DFT results

When I2 Pb2 S2 Sn1 (C2/m) is calculated with RPA@r2SCAN, the energy of mixing from Pb3S2I2 and Sn3S2I2 in the C2/m structure is 9.917 meV/atom.